Computed values

α-cristobalite SiO2(101) with 4.9 F per nm², etch step (*O)2SiF2 + Cl(g) → (*O)SiClF2 + *O• (Cl• breaking the Si-O back bond, from the Si side; once the site has reacted with 1 HF), 1.63 nm² cell
functional: rev-vdW-DF2//r²SCAN+rVV10
remark: r2SCAN+rVV10 missed its lab check on barriers; semilocal DFT tends to lower or remove radicals' barriers
activation barrier (from the adsorbed state): 1.27 eV
reverse barrier: 0.20 eV
overall barrier (largest rise from any state to a later one): 1.27 eV

monoclinic ZrO2 in P21/c, Sr–Nb defect pair (Sr_Zr–Nb_Zr), charge 0, spin 1/2, about C1 symmetry, nucleus: Sr with 7 O at 2.34 to 2.47 Å, part of the defect, 2.38 Å from the atom with the most spin
functional: PBEsol on HSE06 geometries
remark: this charge is never the stable one; the isotropic part lacks core polarization
isotropic ⁸⁷Sr hyperfine coupling a: -13.0 MHz
axial ⁸⁷Sr hyperfine coupling b (A∥ = a + 2b): -5.44 MHz

amorphous InGaZnO_x (In/Ga/Zn molar ratio 3/1/1), O atom (bonded to 3 In and 1 Ga; 2.94 Å from the defect) at interstitial H (charge -1; as H on metal; nearest metals Zn at 1.6 Å, In at 1.9 Å, In at 3.0 Å, In at 3.4 Å and In at 3.5 Å)
functional: r2SCAN meta-GGA
remark: not checked against measurements; a learned potential made the glass; usually not the lowest form at this charge; without the cell's charged background, about 0.2 eV higher per unit of positive charge; with the core hole its sign may differ
initial-state O 1s binding-energy shift (relative to its element's mean in the defect-free film): 0.35 eV
initial-state O 1s binding-energy shift (relative to the same atom without the defect): 0.10 eV

amorphous In-Ga oxide (In:Ga = 1:5), O atom (bonded to 2 Ga; 2.91 Å from the defect) at an O vacancy holding one H (charge -1; as H on metal; the missing O was bonded to 1 In and 2 Ga; nearest metals Ga at 1.4 Å, Ga at 1.6 Å, In at 2.4 Å, Ga at 2.8 Å and Ga at 3.4 Å)
functional: r2SCAN meta-GGA
remark: such values missed their lab check; a learned potential made the glass; metals trap two of the electrons, and in HSE06 such forms are almost never as stable as charge +1
quadrupole coupling C_Q of ¹⁷O: 4.08 MHz
field-gradient asymmetry η: 0.79

post-reaction complex of the ligand exchange WH3Br2 + SiH4 → WH4Br + SiH3Br in the gas phase, in the doublet electronic state
functional: PBE0-D3(BJ)//ωB97X-D3(BJ)
remark: not checked against measurements; strong spin-orbit coupling is left out
enthalpy at 298 K relative to the separated reactants: -30.0 kJ/mol

In(OH)2(H2O)-PH2 cluster (model for InP) at the second transition state of aqueous In-P bond cleavage by acid hydrolysis with H3O⁺, 2 further explicit waters, etchant at 1 mol/L, hydrolysis; at this point: In-P breaks
functional: B3LYP-D4/C-PCM
In-P distance (bond to the leaving group): 3.658 Å
magnitude of the imaginary frequency: 53 cm-1

single O adatom on bare CoSi2(111), ending in a Si-Co-Si trilayer
functional: r²SCAN+rVV10
distance to the nearest Si atom (at the easiest hop's saddle): 1.59 Å
height above the clean surface's outermost atom (at the easiest hop's saddle): 1.00 Å
Bader charge (at the easiest hop's saddle): -1.36 e
magnitude of its Hirshfeld spin moment (at the easiest hop's saddle): 0.00 μB

dimerized Ge(100)-(2×1) slab with one Ge–SH and one Ge–H bond per dimer (all Ge–SH on the same side of the row), band of the Ge-S stretch of SH bonded to Ge (mixed with the Ge-S stretch of S bonded to Ge and Si; 2 modes per cell) at the reacting site after the step S-H* + SiMe3(NMe2) → S-SiMe3* + HNMe2, 1.3 nm² per periodic cell
functional: r²SCAN+rVV10
remark: the product may have lower forms
harmonic wavenumber (intensity-weighted mean): 374 cm-1
harmonic wavenumber with D in place of H: 369 cm-1

protolysis of Al(CH3CH(CH3)O)(CH3O)(CH3) by CH3OH in the gas phase, giving Al(CH3CH(CH3)O)(CH3O)2 and CH4
functional: PBE0-D3(BJ)//ωB97X-D3(BJ)
remark: the same calculation in ωB97M-V missed its lab check on activation energies
activation enthalpy at 298 K (from separated reactants, singlet path): -20.0 kJ/mol

AlF3, lattice F atom given an initial recoil energy, α-AlF3, CN = 2 (Al), 176 atoms, 0 K, knock-on ~3° from [-1010], 78° from the closest bond, miss distance 0.2 Å to the F atom 3.4 Å in front, one MD run with 20.6 eV PKA energy
functional: r²SCAN molecular dynamics
distance of the struck atom from its site (at 29.85 fs): 2.35 Å
distance of the struck atom from its site (at 44.76 fs): 2.21 Å
distance of the struck atom from its site (at 67.89 fs): 2.22 Å
distance of the struck atom from its site (at 103.04 fs): 3.34 Å
distance of the struck atom from its site (at 152.35 fs): 2.81 Å
distance of the struck atom from its site (at 226.94 fs): 3.46 Å

clean copper (110) surface, ordered monolayer of the amine C10H6F17N (R-NH2 → RNH2*, R = 1H,1H,2H,2H-perfluorodecyl), areal density 2.79 nm⁻², 1-molecule supercell
functional: BEEF-vdW on rev-vdW-DF2 geometries
remark: not checked against measurements
work function of the uncoated surface: 4.65 eV

CHCHCCHCHCHCO* on Rh(100)
functional: rev-vdW-DF2
shortest bond from adsorbate C to surface Rh: 2.00 Å
shortest bond from adsorbate O to surface Rh: 2.18 Å
longest C-C bond length within the adsorbate: 1.46 Å
C-O bond length within the adsorbate: 1.34 Å

solid Sm(diglyme)(hfac)3, type: molecular crystal, space group: P21/c, Z (primitive): 4, model: ordered (actual crystal disordered)
functional: rev-vdW-DF2
remark: this method missed its lab check on differences between like compounds; this functional's sublimation energies depend on the pseudopotentials
static sublimation energy (no vibrations): 156.4 kJ/mol
sublimation enthalpy at 298 K (estimated as the static energy minus 2RT): 151.4 kJ/mol
energy to separate the crystal into unrelaxed molecules: 176.2 kJ/mol
energy change of a free molecule on relaxing from its shape in the crystal: -19.8 kJ/mol

BP in F-43m, substitutional In on the B site at the B-core 30° Shockley partial, Burgers vector 1/6⟨112⟩, line along ⟨110⟩, glide plane (111), core structure: glide set, with its core atoms paired along the line, one defect per 12.8 Å of line
functional: HSE06 on r²SCAN geometries
remark: the same calculation in r2SCAN missed its lab check in Si
binding energy to the dislocation (positive if they attract, charge 0): 1.27 eV

NiAl in Pm-3m, Cr migration by the vacancy mechanism, on Ni's site, paired with a vacancy of Ni
functional: PBEsol on r²SCAN geometries
remark: the same calculation in r2SCAN missed its lab check; an upper bound
activation energy of diffusion at a fixed vacancy concentration: 2.63 eV

the reaction Ru(dmbd)(CO)3* → Ru(CH3C(CH2)C(CH2)CH2)(CO)3* + H* on Al-terminated RuAl(100) precovered with 6.2 CH3 per nm², 1.61 nm² cell, dmbd: 2,3-dimethylbutadiene
functional: harmonic transition-state theory on rev-vdW-DF2
remark: this method missed its lab check on clean surfaces' barriers; the barrier may be too high, as the path starts above the reactants' lowest state; may be too fast, as any rise to the separated fragments isn't counted
log10 of the forward rate constant in s⁻¹ (200 °C): -10.1
log10 of the forward rate constant in s⁻¹ (300 °C): -6.6
log10 of the forward rate constant in s⁻¹ (400 °C): -4.1
log10 of the reaction probability per collision from the gas (300 °C, if the layer doesn't block it): -19.7

ordered Hf0.5Zr0.5O2 in Pc, Rh replacing Hf, M_tot = 0 μ_B at q = -3, M_tot = 1 μ_B at q = -4, metastable state at q = -3
functional: HSE06 + one-dimensional multiphonon theory
remark: it has rearranged away from the named sites; one charge is never the lowest (negative U); the repulsion is overstated; such values missed their lab check badly, and real capture can be far faster
direct multiphonon capture cross-section at 300 K (electron capture at charge -3): 1.7e-21 cm²
direct multiphonon capture cross-section at 150 K (electron capture at charge -3): 2.3e-23 cm²
direct multiphonon capture cross-section at 450 K (electron capture at charge -3): 1.4e-20 cm²
direct multiphonon capture coefficient at 300 K (electron capture at charge -3): 1.5e-14 cm³/s
activation energy of the capture cross-section near 300 K (electron capture at charge -3): 0.14 eV

bixbyite In2O3 in Ia-3, Se replacing O, charge +1, spin 1/2, about C1 symmetry, nucleus: In with 6 O at 2.11 to 2.27 Å, 4.48 Å from the atom with the most spin
functional: PBEsol on HSE06 geometries
remark: this charge is never the stable one; rough, as it's sensitive to the k-mesh; the isotropic part lacks core polarization
isotropic ¹¹⁵In hyperfine coupling a: 16.6 MHz
axial ¹¹⁵In hyperfine coupling b (A∥ = a + 2b): 7.11 MHz

clean Si(001)-(2×1) under +3.0% biaxial strain, reaction In (adatom) + Si (top layer) → In (top layer) + Si (adatom) (an adatom's exchange into the top layer), in-plane supercell area 2.51 nm²
functional: rev-vdW-DF2//r²SCAN+rVV10
remark: not checked against measurements; a bare dimer is flat rather than buckled in some state; its electronic state is in doubt; on this stretched face a flat dimer may be lower
reaction energy: 0.92 eV
reaction energy (to the product, at the best site found): 0.74 eV

shorted metal-ferroelectric-metal structure of Pca2_1 Hf0.5Zr0.5O2(001) with Ti-terminated TiN(111) as top and bottom electrodes, 8 cation planes thick, ordered alloy, rock-salt TiN strained to fit the film, abrupt single-domain model, polarization counted from cubic fluorite, with 1/2 O added and 1/2 H added for each outermost cation at its top interface, polarized away from the top interface
functional: TASK on r²SCAN+rVV10 geometries
remark: not checked against measurements; the film became distorted at an interface
out-of-plane electric field in the film (negative if it opposes the polarization): -3.0 MV/cm

a-Si2N2O surface (1.7 NH2 nm⁻², 3.4 OH nm⁻², 3.4 NH nm⁻²), band of the O-H stretch of weakly hydrogen-bonded OH bonded to Si (one mode per cell), 1.2 nm² per periodic cell
functional: r²SCAN+rVV10
remark: one small patch, and a learned potential made the glass
mean length of the stretching bonds: 0.965 Å
Cartesian force constant between the bond's two atoms (along the bond): 48.2 eV/Å²
hydrogen-bond length from H to N: 2.58 Å

ZrO2:Sn (Pca2₁, Sn on 6.25% of cation sites), polar-phase (001) in-plane lattice, ε∥ = -2%, this phase in its lowest-energy epitaxial orientation, single quasirandom Zr30Sn2O64 supercell
functional: DFT-LDA
remark: not checked against measurements
energy relative to the polar Pca21 film: -22.9 meV per formula unit

rhombohedral LaAlO3 in R-3c, vacancy of La, net spin 1 μB at charge -2 and 0 μB at charge -3
functional: HISS
remark: such barriers missed their lab check, and real ones can be far lower
classical capture barrier from the configuration-coordinate curves (electron capture at charge -2): 2.36 eV

bulk diffusion of Cl in fcc Ir
functional: r2SCAN meta-GGA
remark: this method missed its lab check
energy of the substitutional Cl above the most stable state of Cl there: 0.20 eV
energy of the pair of substitutional Cl and a vacancy on Ir sites above the most stable state of Cl there: 0.00 eV

layered hexagonal (held flat) GaN with Ca on 8.33% of the cation sites and Si on 8.33% of the cation sites, clamped to the wurtzite phase's (0001) plane at +2% biaxial strain, one quasi-random Ga40Ca4Si4N48 cell
functional: r²SCAN+rVV10
remark: not checked against measurements
lattice constant a: 3.265 Å
lattice constant c: 4.809 Å

bulk GaP (F-43m) in which 3.12% of the phosphorus sites are occupied by germanium (impurity density 7.7×10²⁰ cm⁻³), without spin-orbit coupling, periodic arrangement of neutral dopant atoms, undoped bulk r2SCAN cell dimensions
functional: r2SCAN meta-GGA
remark: the same calculation in HSE06 missed its lab check
calculated change in the band gap on doping (between the host-like band edges): -0.148 eV

clean β-Si3N4(0001) slab, B atom (in BF2; bonded to 2 F, and to N of the surface) of reacted BF3 (split into BF2 (on N and Si) and F (on Si)), coverage 0.67 × 10¹⁴ cm⁻²
functional: r²SCAN on r²SCAN+rVV10 geometries
remark: the surface is metastable, as it has a lower form; other products may be lower; less sure, as electrons probably drifted into a level that the hole pulls down
Bader charge of B (with the core hole, counting its charge): 1.85 e
adsorbate's gain of Bader electrons with the core hole (which overstates the charge transfer): 1.06

a-InZnO (In:Zn = 5:1), O atom (of a hydroxyl; neighbours In at 2.18 Å (which has 4 O), In at 2.32 Å (6 O), In at 2.32 Å (6 O); H at 0.979 Å; 0.98 Å from the defect) at interstitial H (charge -1; as a hydroxyl; nearest metals In at 2.4 Å, In at 2.7 Å, In at 2.8 Å, In at 2.8 Å and Zn at 3.2 Å)
functional: r2SCAN meta-GGA
remark: such values missed their lab check; a learned potential made the glass; it may ionize in a larger cell; metals trap two of the electrons, and in HSE06 such forms are almost never as stable as charge +1; includes a lasting rearrangement of the glass
quadrupole coupling C_Q of ¹⁷O: -5.67 MHz
field-gradient asymmetry η: 0.29

cleavage of the Ta–O bond by aqueous HF2⁻ in the TaO(OH)2-OTaO(OH)2 cluster model of Ta2O5, 1 supplementary explicit water, [etchant] 1 mol/L, the new group coordinating to the metal as the first step
functional: PBE0-D3(BJ)/SMD//B3LYP-D4
remark: this method missed its lab check; includes the metal's uptake of water; the metal may hold too few waters; with so few waters the separated reactants lie too high, so the etchant seems too reactive; forms with a further bridge, which can be much lower, were left out
Gibbs energy of the reactant complex relative to the separated reactants (25 °C): -13.0 kJ/mol
Gibbs energy of the first transition state relative to the separated reactants (Ta-F forms, 25 °C): -6.8 kJ/mol
Gibbs energy of the first intermediate relative to the separated reactants (with the bond whole and a new group other than water on the metal, 25 °C): -66.9 kJ/mol
Gibbs energy of the second transition state relative to the separated reactants (Ta-F forms and H transfer, 25 °C): -40.0 kJ/mol
Gibbs energy of the second intermediate relative to the separated reactants (with the bond whole and a new group other than water on the metal, 25 °C): -104.0 kJ/mol
Gibbs energy of the third transition state relative to the separated reactants (Ta-O breaks, 25 °C): -50.9 kJ/mol

theta-Al2O3, Cl_i diffusion, path: the lowest for long-range travel along one line, charge +1
functional: r2SCAN meta-GGA
remark: a rival form or path lies close; not checked against measurements
lowest principal value of the saddle's elastic dipole less the ground state's orientation average (positive if it expands the crystal): -10.3 eV
middle principal value of the saddle's elastic dipole less the ground state's orientation average (positive if it expands the crystal): -2.8 eV
highest principal value of the saddle's elastic dipole less the ground state's orientation average (positive if it expands the crystal): 6.3 eV

BPSG with an atomic ratio B:P:Si = 3:2:14 (modeled as Si28B6P4O75), reaction Si-O + H2S → Si-SH + H-O of one molecule with one Si-O bond, reaction product at one 1.62 Å bond chosen for a low-energy saddle point, where the attacked Si had 4 O neighbours and the leaving O had 2 Si, its other bond lying at 144° to this one
functional: r²SCAN+rVV10
remark: the glass is a bond-switching model
Bader charge of the attacked Si: 3.11 e
Bader charge of the leaving O: -1.48 e
Bader charge of the molecule's S: -0.66 e
Bader charge of the transferred H: 0.67 e

S_i in bcc Mo at the asymmetric Σ75 GB (3 -4 0)/(2 -11 10), 52.2°, site at rank 67 of 93 in descending stability according to a machine-learned interatomic potential, solute atoms per area 0.67 nm⁻²
functional: DFT (PBEsol)
remark: not checked against measurements
segregation energy from its most stable site in bulk Mo (negative if bound): -0.03 eV